{"compound": "K2PdF5", "space_group": "No. 63", "method": "r²SCAN+rVV10", "magnetic moment [μB per atom]": 0.00}